Calculated properties

formula, method, remark, log10(k∞/s⁻¹) at 200 °C, log10(k∞/s⁻¹) at 300 °C, log10(k∞/s⁻¹) at 400 °C
gas-phase reaction AlH2(OH) → AlH + H2O, transition-state theory on ωB97M-V//PBE0-D3(BJ), not checked against measurements, -20.4, -14.4, -10.2
the gas-phase reaction W(OtBu)5 → W(OH)(OtBu)4 + Me2C=CH2, transition-state theory on ωB97M(2)//ωB97M-V, not checked against measurements; the functionals disagree widely, -5.5, -2.2, 0.2
the gas-phase reaction BaEt2 → BaHEt + C2H4, transition-state theory on ωB97M-V//PBE0-D3(BJ), not checked against measurements; the saddle lies below the separated products, 4.6, 6.2, 7.3
the gas-phase reaction Zn(iBu)Cl → ZnHCl + Me2C=CH2, transition-state theory on r2SCAN-D4//PBE0-D3(BJ), not checked against measurements, -7.4, -3.8, -1.2
gas-phase reaction Al(OiPr)3 → AlH(OiPr)2 + Me2CO, transition-state theory on CCSD(T)//PBE0-D3(BJ), not checked against measurements; the saddle lies below the separated products, -2.8, 0.3, 2.5
the gas-phase reaction GeH3(OSiMe3) → GeH2 + SiMe3(OH), transition-state theory on ωB97M(2)//PBE0-D3(BJ), not checked against measurements, -14.6, -9.7, -6.3
gas-phase reaction Mo(NEtMe)5 → MoH(NEtMe)4 + MeN=CHMe, transition-state theory on PBE0-D3(BJ), not checked against measurements, -2.0, 0.6, 2.5
the gas-phase reaction AsH2(NEtMe) → AsH2(NHMe) + C2H4, transition-state theory on CCSD(T)//PBE0-D3(BJ), not checked against measurements, -16.9, -11.6, -7.8
gas-phase reaction Ge(OiPr)2 → Ge(OH)(OiPr) + propene, transition-state theory on PBE0-D3(BJ), not checked against measurements, -13.9, -9.0, -5.6
gas-phase reaction SiMe3(OiPr) → SiHMe3 + Me2CO, transition-state theory on r2SCAN-D4//PBE0-D3(BJ), not checked against measurements, -17.8, -12.4, -8.6
gas-phase reaction Pb(OEt)4 → Pb(OH)(OEt)3 + C2H4, transition-state theory on PBE0-D3(BJ)//ωB97M-V, not checked against measurements, -11.3, -6.9, -3.7
gas-phase reaction GaH2(NEtMe) → GaH3 + MeN=CHMe, transition-state theory on ωB97M(2)//PBE0-D3(BJ), not checked against measurements, -3.7, -0.8, 1.3